Computed values

| crystal | symmetry | theory | result |
|---|---|---|---|
| Zn23SiS24 | #8 | r2SCAN | mass density 4.03 g/cc; decomposition energy (negative if stable) 57 meV/atom; E_coh 3.19 eV atom⁻¹ |
| Mo4YGe2 | #58 | PBEsol | mass density 8.44 g/cc; decomposition energy (negative if stable) 140 meV/atom; total density of states (TDOS) at EF 0.59 per eV per atom |
| Zr9Li17N17 | #8 | r2SCAN | mass density 4.29 g/cc; decomposition energy (negative if stable) 39 meV/atom; E_coh 4.98 eV atom⁻¹ |
| NiCrTe4 | C2/m | r2SCAN+rVV10 | mass density 6.93 g/cc; decomposition energy (negative if stable) 37 meV/atom; E_coh 3.39 eV atom⁻¹; total density of states (TDOS) at EF 0.37 per eV per atom |
| AgCs2SbTe4 | #70 | r2SCAN | mass density 4.94 g/cc; decomposition energy (negative if stable) 39 meV/atom; E_coh 2.59 eV atom⁻¹ |
| Hg3Fe3Ti4 | #123 | r2SCAN | mass density 9.76 g/cc; decomposition energy (negative if stable) 54 meV/atom; E_coh 3.52 eV atom⁻¹; total density of states (TDOS) at EF 0.54 per eV per atom |
| CrNbC | #129 | r2SCAN | mass density 7.19 g/cc; decomposition energy (negative if stable) 43 meV/atom; E_coh 6.23 eV atom⁻¹; total density of states (TDOS) at EF 0.35 per eV per atom |
| ScTi3Pt3AuGe4 | Pmm2 | PBEsol | mass density 9.76 g/cc; decomposition energy (negative if stable) 38 meV/atom |